First-principles data

With r²SCAN+rVV10, we obtain for Ag2BrCl2Rb in P21/m a number of electrons in occupied 3p states per Cl atom of 5.7 and a barycentre of the filled part of the Cl 3p band referenced to the valence band edge Ev of -1.79 eV.

Calculations on As3La2Rh4Zr in P-4m2 with r2SCAN meta-GGA yield a number of electrons in occupied 4d states per Rh atom of 8.3, a band center ε_4d − EF of occupied Rh states of -2.90 eV, a number of electrons in occupied 4s states per As atom of 1.5, a band center ε_4s − EF of occupied As states of -11.92 eV, a number of electrons in occupied 4p states per As atom of 3.5 and a band center ε_4p − EF of occupied As states of -4.22 eV.

With r2SCAN meta-GGA, we obtain for Au7Zn3Ga in C2/m a number of electrons in occupied 5d states per Au atom of 9.8, a band center ε_5d − EF of occupied Au states of -4.59 eV, a number of electrons in occupied 3d states per Zn atom of 10, a band center ε_3d − EF of occupied Zn states of -7.67 eV, a number of electrons in occupied 4s states per Ga atom of 1.5 and a band center ε_4s − EF of occupied Ga states of -6.47 eV.

With r²SCAN+rVV10, we obtain for C15H13NO3 in P-1 a number of electrons in occupied 2p states per C atom of 2.7, a barycentre of the filled part of the C 2p band referenced to the valence band edge Ev of -5.31 eV, a number of electrons in occupied 1s states per H atom of 0.7, a barycentre of the filled part of the H 1s band referenced to the valence band edge Ev of -5.71 eV, a number of electrons in occupied 2p states per O atom of 4.5 and a barycentre of the filled part of the O 2p band referenced to the valence band edge Ev of -4.28 eV.

With r2SCAN meta-GGA, we obtain for Mg2N4NbZr in P2/m a number of electrons in occupied 4d states per Zr atom of 2.2, a band center ε_4d − EF of occupied Zr states of -4.93 eV, a number of electrons in occupied 4d states per Nb atom of 3.1, a band center ε_4d − EF of occupied Nb states of -4.75 eV, a number of electrons in occupied 2p states per N atom of 4.4 and a band center ε_2p − EF of occupied N states of -4.43 eV.

Calculations on TiMnGaC in P-3m1 with r2SCAN meta-GGA yield a number of electrons in occupied 3d states per Ti atom of 2.8, a band center ε_3d − EF of occupied Ti states of -2.47 eV, a number of electrons in occupied 3d states per Mn atom of 5.6, a band center ε_3d − EF of occupied Mn states of -2.99 eV, a number of electrons in occupied 4s states per Ga atom of 1.2 and a band center ε_4s − EF of occupied Ga states of -6.31 eV.

Calculations on C8H32Mg2N2O24 in P-1 with r²SCAN+rVV10 yield a number of electrons in occupied 2p states per N atom of 3.3, a barycentre of the filled part of the N 2p band referenced to the valence band edge Ev of -3.70 eV, a number of electrons in occupied 1s states per H atom of 0.4, a barycentre of the filled part of the H 1s band referenced to the valence band edge Ev of -6.76 eV, a number of electrons in occupied 2p states per C atom of 2.0 and a barycentre of the filled part of the C 2p band referenced to the valence band edge Ev of -5.41 eV.

Calculations on O10Ta3U in Fddd with r²SCAN+U yield a number of electrons in occupied 2p states per O atom of 4.8 and a barycentre of the filled part of the O 2p band referenced to the valence band edge Ev of -3.61 eV.

Calculations on Ga4Mg2Zn5 in Immm with r2SCAN meta-GGA yield a number of electrons in occupied 3d states per Zn atom of 10, a band center ε_3d − EF of occupied Zn states of -7.95 eV, a number of electrons in occupied 4s states per Ga atom of 1.4, a band center ε_4s − EF of occupied Ga states of -6.41 eV, a number of electrons in occupied 4p states per Ga atom of 2.9 and a band center ε_4p − EF of occupied Ga states of -3.64 eV.

Calculations on C7H8Cl3N in P21/c with r²SCAN+rVV10 yield a number of electrons in occupied 2p states per C atom of 2.7, a barycentre of the filled part of the C 2p band referenced to the valence band edge Ev of -5.01 eV, a number of electrons in occupied 1s states per H atom of 0.6, a barycentre of the filled part of the H 1s band referenced to the valence band edge Ev of -5.68 eV, a number of electrons in occupied 2p states per N atom of 3.4 and a barycentre of the filled part of the N 2p band referenced to the valence band edge Ev of -6.62 eV.

With r2SCAN meta-GGA, we obtain for CaPdSi3Sr in Fmmm a number of electrons in occupied 4d states per Pd atom of 9.5, a band center ε_4d − EF of occupied Pd states of -3.24 eV, a number of electrons in occupied 3p states per Si atom of 3.3 and a band center ε_3p − EF of occupied Si states of -2.74 eV.

Calculations on MnCu6Ga in P-6m2 with r2SCAN meta-GGA yield a number of electrons in occupied 3d states per Mn atom of 5.5, a band center ε_3d − EF of occupied Mn states of -3.50 eV, a number of electrons in occupied 3d states per Cu atom of 9.8, a band center ε_3d − EF of occupied Cu states of -3.39 eV, a number of electrons in occupied 4s states per Ga atom of 1.3 and a band center ε_4s − EF of occupied Ga states of -7.40 eV.